First-principles data

Zn2AlSbTe2 in Imm2 by hybrid DFT (HSE06) → theoretical band gap 2.25 eV